Simulation summary

compound & space group & case & theory & remark & result \\
\hline
bare Ir(111) surface & - & ordered monolayer of the phosphonic acid C6H7O3P (R-PO(OH)2 → RPO3* + H2, R = phenyl), surface density 3.93 molecules per nm², 2 in each cell & BEEF-vdW on rev-vdW-DF2 geometries & not checked against measurements & work function of the uncoated surface 5.73 eV \\
4H-SiC & P63mc & Al on Si's site next to P on Si's site, in its lowest form at each charge & hybrid DFT (HSE06) & not checked against measurements & lowest principal value of the elastic dipole (positive if it expands the crystal) (charge 0) 0.4 eV; middle principal value of the elastic dipole (positive if it expands the crystal) (charge 0) 1.0 eV; highest principal value of the elastic dipole (positive if it expands the crystal) (charge 0) 2.2 eV \\
zinc blende GaP & - & Os replacing Ga, net spin moment: 1 μB for charge 0, 2 μB for charge -1 & DFT (r2SCAN) & the spin is unsure; such barriers missed their lab check, and real ones can be far lower & Marcus capture barrier (electron capture at charge 0) 0.25 eV; Marcus capture barrier (hole capture at charge -1) 2.04 eV \\
Si₂N₂O on (001)-oriented Si & - & Si dangling bond (backed by three Si, a centre of the Pb family) with added OH near the interface, 0.9 angstroms inside the silicon from interface 1 & DFT (r2SCAN) & one site in one model; shallow levels aren't counted; a lower structure may be missing; its depth differs with its charge & stable charge across the gap of Si 0.00 e \\
Cl_O defect in a-In-Ga-O (In/Ga = 2/1) & - & at the oxygen site bound to gallium at 1.86 and 1.94 Å and to indium at 2.26 Å before defect formation & HISS & a learned potential made the glass; not checked against measurements; one site in one model; includes a lasting rearrangement of the glass & reaction energy of filling the O vacancy (negative if favourable) (from ½Cl2, charge +2 when empty and +1 when filled, Fermi level at the conduction band minimum) -1.30 eV \\
boron-doped amorphous silica (4 B per 15 Si, Si₃₀B₈O₇₂ supercell) & - & reaction B-O + H2 → B-H + H-O of one molecule with one B-O bond, single representative site, bond length 1.37 Å, bond angle 118° at the leaving O, nearest neighbors 3 O for the attacked B and 1 B and 1 Si for the leaving O & transition-state theory on r2SCAN+rVV10 & not checked against measurements; the glass is a bond-switching model; the attacked bond doesn't fully break; no tunnelling or back reaction & log10 of the prefactor in s⁻¹ (including the zero-point term, 25 °C) 12.1; log10 of the rate constant in s⁻¹ (once the molecule is beside the bond, 400 °C) 0.6; log10 of the rate per bond in s⁻¹ (in equilibrium with the gas at 1 bar, 400 °C) -9.7; log10 of the prefactor in s⁻¹ (including the zero-point term, 400 °C) 12.1; log10 of the rate constant in s⁻¹ (once the molecule is beside the bond, 900 °C) 5.3; log10 of the rate per bond in s⁻¹ (in equilibrium with the gas at 1 bar, 900 °C) -2.8 \\
vitreous ZnSnO₃ & - & one H2 molecule, at the bottleneck of one simulation cell, centered 1.52 Å from the nearest atom of the unperturbed glass, shortest guest–host contact H···O 1.85 Å & transition-state theory on r2SCAN+rVV10 & not checked against measurements; a learned potential made the glass; bonds of the glass change; for the intact gas, which may also react with the glass; one of the path's saddles is unconfirmed, so the barrier may be too low; a lower path may be missing; uncertain by an order of magnitude or more; a real film may be far more permeable & log10 of the permeability in mol/(m s Pa) (that cell's, dilute gas, 25 °C) -44.1; log10 of the permeability in mol/(m s Pa) (that cell's, dilute gas, 200 °C) -32.9; log10 of the permeability in mol/(m s Pa) (that cell's, dilute gas, 400 °C) -27.2 \\
(0001) surface of ruthenium with every fcc hollow occupied by one hydrogen atom & - & Ta atom (in C16H40N4Ta, which has no bond to the surface; bonded to 4 N) of reacted Ta(NtBu)(NEt2)3 (turned into C16H40N4Ta (with H from the slab, with no bond to the surface)), θ = 0.63 nm⁻² & RPBE ΔSCF on r2SCAN+rVV10 geometries & not checked against measurements; other products may be lower; a charge-transfer final state, so the main line may lie higher; less sure for a transition metal in a compound & core-level Ta 4f7/2 binding-energy shift (relative to Ta bonded to 4 N in gaseous Ta(NtBu)(NEt2)3, after adding the adsorbate-free surface's work function) 0.99 eV \\
alpha-quartz SiO₂ & P3₂21 & complex formed by Hf replacing Si and Mg replacing Si, charge -1, spin 1/2, about C1 symmetry, nucleus: Si with 4 O at 1.61 to 1.62 Å, 3.14 Å from the atom with the most spin & DD-PBE0 on HSE06 geometries & HSE06, which gave the structure, may spread the hole too far & net spin on the atom (in its Voronoi cell) 0.000 electrons \\
tetragonal SrTiO₃ & I4/mcm & Os replacing Ti, charge -1, spin 1/2, about C4h symmetry, nucleus: Ti with 6 O at 1.90 to 1.99 Å, 3.89 Å from the atom with the most spin, mean of 4 alike & hybrid DFT (HSE06) & not checked against measurements; some of the distortion may be the host's own & quadrupole coupling eQVzz/h of ⁴⁷Ti 5.19 MHz; field-gradient asymmetry η 0.69 \\
amorphous In-Ga-Zn oxide (In:Ga:Zn = 4:1:1) & - & Zn atom (bonded to 5 O; to 4 O without the defect; 3.95 Å from the defect) at an O vacancy holding one H (charge +1; as H on metal; the missing O was bonded to 2 In, 1 Ga and 1 Zn; nearest metals Ga at 1.9 Å, In at 2.3 Å, Zn at 2.5 Å, In at 2.7 Å and In at 3.9 Å) & DFT (r2SCAN) & such values missed their lab check; a learned potential made the glass & quadrupole coupling C_Q of ⁶⁷Zn 15.5 MHz; field-gradient asymmetry η 0.48 \\
monoclinic ZrO₂ & - & Bi replacing Zr, charge 0, spin 1/2, about C1 symmetry, nucleus: O with 2 Zr at 2.03 to 2.14 Å and 1 Bi at 2.13 Å, 2.13 Å from the atom with the most spin & DD-PBE0 on HSE06 geometries & this charge is never the stable one & isotropic ¹⁷O hyperfine coupling a -40.2 MHz; axial ¹⁷O hyperfine coupling b (A∥ = a + 2b) -19.3 MHz; quadrupole coupling eQVzz/h of ¹⁷O -3.43 MHz; net spin on the atom (in its Voronoi cell) 0.112 electrons \\
near-interfacial O_i defect in an a-HfO₂/a-In₂O₃ stack & - & 2.9 Å into amorphous In₂O₃ from interface 2, bonded to 1 Hf + 2 In at charge +1 and to 4 In at charge -2 & DFT (r2SCAN) & one site in one model; shallow levels aren't counted; a stable charge may be missing; the defect moves or rebonds away from this site & stable charge with the Fermi level at the VBM of amorphous In2O3 2 e; stable charge with the Fermi level at the CBM of amorphous In2O3 0.00 e \\
Ni₂Al₃ & P-3m1 & La diffusing by the vacancy mechanism, occupying the Ni lattice site, associated with a missing Ni atom & DFT (r2SCAN) & in the lowest pair an atom of Al has filled the Ni vacancy and left its own site empty & magnetic moment of La (in the lowest state) 0 μB; relaxation volume (in the lowest state) 18.1 Å³; shortest La-Al distance (in the lowest state) 2.96 Å; shortest La-Ni distance (in the lowest state) 3.08 Å \\
Ge(100)-(2×1)-H with singly H-terminated dimer atoms & - & reaction Ge-H* + ZnEt2 → Ge-Et* + ZnHEt (ligand's swap with surface hydrogen), 1.28 nm² surface cell & r2SCAN+rVV10 & - & zero-point correction to the activation barrier (from the adsorbed state) -0.03 eV; zero-point correction to the transition-state energy (relative to the separated reactants) -0.03 eV; zero-point correction to the adsorption energy before reaction 0.00 eV; zero-point correction to the reaction energy (from the separated reactants to the separated products) 0.00 eV \\
HfO₂ & Pca2₁ & complex formed by F replacing O and N replacing O, charge +1, spin 1/2, on the O site with 3 Hf at a mean 2.10 Å and the O site with 3 Hf at a mean 2.10 Å, about C1 symmetry, nucleus: F with 3 Hf at 2.13 to 2.34 Å, part of the defect, 2.86 Å from the atom with the most spin & PBEsol on HSE06 geometries & the electron may be partly the host's own & net spin on the atom (in its Voronoi cell) -0.002 electrons \\
silicon–carbon bond cleavage by HF under aqueous conditions for SiC or SiCO modeled as the cluster SiF₃-CH₂CH₂SiH₃ & - & 3 additional explicit H₂O, etchant at 1 mol L⁻¹, associative reaction path & ωB97M-V/SMD//B3LYP-D4 & this method missed its lab check & gas-phase electronic part of the Gibbs energy barrier at 25 °C 119.5 kJ/mol; continuum solvation part of the Gibbs energy barrier at 25 °C -33.3 kJ/mol; zero-point part of the Gibbs energy barrier at 25 °C -1.3 kJ/mol; thermal enthalpy part of the Gibbs energy barrier at 25 °C 0.2 kJ/mol; entropic (-TΔS) part of the Gibbs energy barrier at 25 °C 51.4 kJ/mol \\
decomposition of surface-bound CF₃C(O)O to surface-bound CF₃CO and oxygen adatom on Rh(100) & - & - & optB88-vdW//rev-vdW-DF2 & the same calculation in rev-vdW-DF2 missed its lab check & activation barrier from the adsorbed reactant 0.75 eV \\
amorphous 1:4:1 indium-gallium-zinc oxide & - & O atom (of a hydroxyl; neighbours Ga at 1.91 Å (which has 4 O), Ga at 1.93 Å (5 O); H at 0.983 Å; 0.98 Å from the defect) at interstitial H (charge +1; as a hydroxyl; nearest metals Ga at 2.4 Å, Ga at 2.4 Å, Ga at 2.8 Å, Zn at 2.9 Å and Ga at 3.0 Å) & DFT (r2SCAN) & such values missed their lab check; a learned potential made the glass & quadrupole coupling C_Q of ¹⁷O 6.22 MHz; field-gradient asymmetry η 0.57 \\
N replacing O near the interface of an amorphous SiO₂ layer on amorphous InGaZnO₄ & - & 1.3 Å into the amorphous SiO2 from interface 1, at a site bonded to 2 Si + 1 Zn, Fermi level at the VBM of amorphous InGaZnO4, against N2 molecules and O2 molecules & HISS & one site in one model; not checked against measurements & formation energy (charge +1) 3.88 eV; formation energy (charge 0) 5.23 eV; formation energy (charge -1) 7.70 eV \\
C & Fd-3m & Mg on C's site next to Si on C's site, charge -1, spin 1/2, about Cs symmetry, nucleus: C with 4 C at 1.51 to 1.55 Å, 4.41 Å from the atom with the most spin, mean of 2 alike & DD-PBE0 on HSE06 geometries & - & isotropic ¹³C hyperfine coupling a 13.7 MHz; axial ¹³C hyperfine coupling b (A∥ = a + 2b) 1.06 MHz; net spin on the atom (in its Voronoi cell) 0.012 electrons \\
amorphous 3:2:1 indium-gallium-zinc oxide & - & In atom (bonded to 5 O; 3.95 Å from the defect) at interstitial H (charge +1; as a hydroxyl; nearest metals Zn at 2.4 Å, In at 2.5 Å, Zn at 2.5 Å, Ga at 2.6 Å and Zn at 2.7 Å) & LAK on r2SCAN geometries & such values missed their lab check, which had only other elements; a learned potential made the glass & quadrupole coupling C_Q of ¹¹⁵In 285 MHz \\
AlN(10-10), with one NH2 on each top Al and one H on each top N, after replacing 2.2 NH2 per nm² by Br & - & reaction NH2(surface) + HBr(g) → Br(surface) + NH3(g), 0.93 nm² cell & HSE06//r2SCAN+rVV10 & not checked against measurements & mean reaction energy (from zero up to this coverage) -0.93 eV; mean reaction energy (from 1.1 per nm² up to this coverage) -0.90 eV \\
amorphous ternary oxide containing gallium and zinc in a mole ratio of 2 to 1 & - & Ga atom (bonded to 5 O; to 4 O without the defect; 3.66 Å from the defect) at interstitial H (charge -1; as H on metal; nearest metals Ga at 1.6 Å, Zn at 2.5 Å, Zn at 3.0 Å, Zn at 3.1 Å and Zn at 3.2 Å) & DFT (r2SCAN) & not checked against measurements; a learned potential made the glass; usually not the lowest form at this charge; without the cell's charged background, about 0.2 eV higher per unit of positive charge; with the core hole its sign may differ & initial-state Ga 1s binding-energy shift (relative to its element's mean in the defect-free film) -0.54 eV; initial-state Ga 1s binding-energy shift (relative to the same atom without the defect) -0.49 eV \\